{"compound": "Cu_Mo in free-standing monolayer 2H-MoS2", "method": "r2SCAN+rVV10", "remark": "not checked against measurements", "formation energy when neutral (from fcc Cu and bcc Mo) [eV]": 6.02}
{"compound": "Al_W in free-standing monolayer 2H-WSe2", "method": "rev-vdW-DF2", "remark": "a lower bound, as the guest's own compounds aren't counted; not checked against measurements", "formation energy when neutral (W-rich, with Al from fcc Al) [eV]": 2.46, "formation energy when neutral (Se-rich, with Al from fcc Al) [eV]": 0.98}
{"compound": "Sn_S in free-standing monolayer 2H-WS2", "method": "HSE06", "remark": "not checked against measurements", "formation energy when neutral (from α-Sn and α-S) [eV]": 3.50}
{"compound": "Mn_Mo+V_Te defect complex in free-standing 2H-MoTe2 single layer", "method": "HSE06", "remark": "a hybrid suits the metal reservoir poorly; not checked against measurements", "formation energy when neutral (from α-Mn, bcc Mo and solid Te) [eV]": 2.72}